Computed values

compound & system & method & remark & electronic energy of reaction [eV] & reaction free energy at 200 °C with each gas at 1 bar [eV] & reaction free energy at 300 °C with each gas at 1 bar [eV] & reaction free energy at 400 °C with each gas at 1 bar [eV] \\
\hline
the reaction RuCl4(g) + 2 SiH4(g) → Ru(s) + 2 SiCl2(g) + 4 H2(g) & - & r2SCAN+rVV10//rev-vdW-DF2 & this method missed its lab check, putting depositions too far uphill & -1.69 & -3.65 & -4.02 & -4.40 \\
the reaction 2 Ni(tmeda)Cl2(g) + SiH4(g) → Ni2Si(s) + 2 tmeda(g) + 4 HCl(g) & tmeda: tetramethylethylenediamine & rev-vdW-DF2 & this method missed its lab check, putting depositions too far uphill & -0.53 & -3.05 & -3.53 & -4.00 \\